First-principles data

Si(100)-(2×1) slab fully H-capped at the dimers, one H per dimer atom, etch step (*Ge)(*Si)(*SiH)SiH + F2(g) → (*Ge)(*SiH)SiHF + *SiF (F2 breaking the Si-Si back bond; Ge in place of one of the site's Si neighbours), 1.18 nm² supercell | r2SCAN+rVV10 | length of the new Si-F bond in the product (shorter of two) 1.60 Å | length of the new Si-F bond in the product (longer of two) 1.63 Å
β-Si₃N₄(0001) surface with 6.0 NH₂ and 6.0 NH groups per nm², etch step (*N)2SiF2 + F2(g) → (*N)SiF3 + *NF (F2 breaking the Si-N back bond; once the site has reacted with 1 HF; the site also has a dative bond to *NH2), 1.50 nm² supercell | r2SCAN+rVV10 | product-state length of the new Si-F bond 1.66 Å | product-state length of the new N-F bond 1.50 Å
(101) surface of α-cristobalite SiO₂ with a single-silanol density of 4.9 nm⁻², etch step (*O)2SiF2 + CH2F2(g) → (*O)SiF3 + *OCH2F (CH2F2 breaking the Si-O back bond; once the site has reacted with 1 HF), cell area 1.63 nm² | r2SCAN+rVV10 | final-state length of the newly formed Si–F bond 1.57 Å | final-state length of the newly formed O–C bond 1.41 Å
H/Si₀.₅Ge₀.₅(100)-(2×1) at a coverage of one H on each dimer atom, etch step (*GeH)(*Si)2SiF + HF(g) + H2O(g) → (*Si)2SiF2 + *GeH2 + H2O(g) (HF breaking the Si-Ge dimer bond, with H2O as the proton's relay), scission of the 2.46 Å bond at the Si center initially coordinated by one F (1.62 Å), two Si (2.35, 2.36 Å) and one Ge (2.46 Å), 1.22 nm² cell | r2SCAN+rVV10 (remark: one random arrangement of the alloy) | final-state length of the newly formed Si–F bond 1.60 Å | final-state length of the newly formed Ge–H bond 1.52 Å
4H-SiC(0001), with one H on each top Si atom, etch step (*C)3SiH + HF(g) + H2O(g) → (*C)3SiF + H2(g) + H2O(g) (HF replacing H, with H2O as the proton's relay), 0.98 nm² cell | r2SCAN+rVV10 (remark: on the hexagonally stacked one of this polytype's two terraces) | final-state length of the newly formed Si–F bond 1.61 Å